Simulation summary

Pca2_1 Hf0.5Zr0.5O2 (101) slab in vacuum (8 cation layers), P ∥ c, alternating Hf/Zr planes, unpassivated by r2SCAN+rVV10 (remark: not checked against measurements; includes the effect of the field from its faces' net charge) -> surface excess stress per side of the slab, parallel to the 5.04 Å cell axis (negative if compressive) -3.37 N/m, surface excess stress per side of the slab, at right angles to the 5.04 Å cell axis (negative if compressive) 1.66 N/m, absolute off-diagonal in-plane component of the excess stress tensor per face, with one axis along the 5.04 Å cell edge 0.22 N/m